Simulation summary

When a (10$\bar{1}$0) slab of Pd$_{3}$Pb$_{3}$Bi$_{4}$ (R$\bar{3}$) is calculated with r²SCAN+rVV10 (remark: perhaps lowered by a distortion), the surface formation energy is 0.63 J m⁻². We ran r²SCAN on Sc$_{2}$CI (P6$_{3}$/mmc) and found that its crystal density is 5.02 g/cm3, its ΔE vs. competing phases is 23 meV per atom, its cohesive energy is 5.13 eV/atom and its density of states at the Fermi energy is 0.66 per eV per atom. When the (211) surface of Ba8Hf3Sb4O24 (Pm-3m) is calculated with r²SCAN, the surface formation energy is 1.70 J m⁻². We ran r²SCAN on CaNi$_{35}$Zn$_{44}$ (P$\bar{1}$) and found that its formation energy is -0.23 eV/atom. When a Li substitutional on Zn ($\mathrm{Li_{Zn}}$) in CuZn$_{14}$Ga$_{3}$Al$_{6}$TaV$_{7}$N$_{32}$ (P1) is calculated with the study of a defect (r²SCAN, along one configuration coordinate), the room-temperature spectral width of the acceptor emission is 0.29 eV and the HR factor of the defect is 2.6. We ran r²SCAN+rVV10 on Ga2Al2Ge4TeSe3 (P2/m) and found that its shear modulus G is 22 GPa and its Young's modulus is 55 GPa. When LaGe$_{3}$ (R$\bar{3}$m) is calculated with r²SCAN, the bulk modulus B$_{0}$ is 70 GPa. When rock-salt ZnO (Fm-3m) is calculated with the study of doping limits (r²SCAN, against HSE06's band edges), the upper limit of the Fermi level under n-type doping, measured down from the CBM is -0.46 eV, the p-type doping limit above the VBM is 0.72 eV and the minimum of the electron and hole doping limits is -0.46 eV. We ran r²SCAN on Hf$_{5}$W$_{3}$O$_{19}$ (P$\bar{1}$) and found that its magnetic moment is 0.00 Bohr magnetons per atom. When Sr$_{2}$TiGeO$_{6}$ (P4/mmm) is calculated with LDA, the mean atomic volume is 11.1 Å³ per atom. We ran r²SCAN on Zr$_{15}$WO$_{9}$N$_{16}$ (R3) and found that its bulk modulus B$_{0}$ is 205 GPa. When Sc$_{2}$Ge$_{2}$O$_{7}$ (scandium digermanate) (Fd$\bar{3}$m) (carriers: electrons) is calculated with HSE06, the m$_{e}$* (HSE06, lightest direction) is 1.96 mₑ, the largest principal electron effective mass (HSE06) is 1.96 mₑ, the assured m*$_{DOS}$,e (HSE06) is 5.89 mₑ, the HSE06 Fermi surface complexity factor for electrons is 5.2, the assured Fermi surface complexity factor for electrons from HSE06 is 5.2 and the smallest HSE06-calculated vertical energy difference between the electron band and the next band near the CB edge is 0.00 eV. We ran HSE06 on Bi$_{4}$Nb$_{10}$WTcO$_{36}$ (P$\bar{1}$) and found that its computed E$_{gap}$ is 2.69 eV. When CoAl2O4 (Fd-3m) is calculated with HSE06, on the structure from r²SCAN+U+rVV10, of the electrons alone, at long wavelengths, the index of refraction (n) is 1.815 and the birefringence δ is 0.000. In experiments on it, the refractive index is 1.74 (spinel, at 589 nm). We ran r²SCAN on Ti$_{4}$Ge$_{2}$N$_{3}$ (R$\bar{3}$m) and found that its bulk modulus B$_{0}$ is 197 GPa. When a (02$\bar{2}$1) slab of ScTi$_{6}$Ru$_{7}$ (R$\bar{3}$) is calculated with r²SCAN, the surface formation energy is 2.93 J m⁻². When Al8Ge (I4/mmm) is calculated with r²SCAN, the formation energy is 0.07 eV/atom. We ran r²SCAN+rVV10 on a (010) slab of Cs$_{4}$MgCd$_{5}$Te$_{8}$ (I222) and found that its surface formation energy is 0.34 J m⁻². When a (111)-oriented Ta2TcB2 surface (Cmmm, #65) is calculated with RPBE (remark: on (111), next to B, Ta and Tc), the DFT-RPBE energy of side-by-side N$_{2}$ dissociation products is -1.73 eV. When a (001) slab of V$_{7}$Mn$_{6}$Fe$_{2}$ (P4/mmm) is calculated with r²SCAN, the surface formation energy is 2.73 J m⁻². We ran r²SCAN+rVV10 on Ca$_{6}$Sn$_{13}$Te$_{20}$ (P4/mmm) and found that its magnetic moment is 0.00 Bohr magnetons per atom. We ran r²SCAN+U on Rb$_{3}$Li$_{2}$GaMo$_{4}$O$_{16}$ (I$\bar{4}$2d) and found that its shear modulus G is 14 GPa and its Young's modulus is 36 GPa. We ran HSEsol on Cu$_{2}$BeSiTeSe$_{3}$ (Pc) and found that its computed smallest direct gap is 2.47 eV, its crystal density is 5.34 g/cm3 and its ΔE vs. competing phases is 21 meV per atom. When TiCd2 (C2/m) is calculated with r²SCAN+rVV10, the mean atomic volume is 19.5 Å³ per atom. We ran r²SCAN on bismutocolumbite (bismuth orthoniobate) and found that its formation energy is -2.30 eV/atom. When In$_{5}$Al$_{7}$N$_{7}$ (P3m1) is calculated with r²SCAN, the magnetic moment is 0.00 Bohr magnetons per atom. We ran r²SCAN+rVV10 on anatase titania and found that its crystal density is 3.91 g/cm3, its ΔE vs. competing phases is 7 meV per atom and its cohesive energy is 6.91 eV/atom. Experimentally, it has a density of 3.9 g/cm³ (anatase, specific gravity) and a cohesive energy of 6.5625 eV per atom (anatase, 0 K). We ran r²SCAN on NbS$_{2}$I$_{2}$ (C2/m) and found that its mean atomic volume is 30.9 Å³ per atom. When ZnIn10Al8SiP20 (P1) is calculated with HSE06, the computed E$_{gap}$ is 2.28 eV. When ZnAl4As4Te (I-4) is calculated with r²SCAN, the magnetic moment is 0.00 Bohr magnetons per atom. We ran r²SCAN+rVV10 on Ba$_{5}$Ge$_{5}$N$_{2}$ (Imm2) and found that its shear modulus G is 23 GPa and its Young's modulus is 58 GPa. When the (114) surface of Lu5Ag2Sb (I4/mcm) is calculated with r²SCAN+rVV10, the workfunction is 3.41 eV.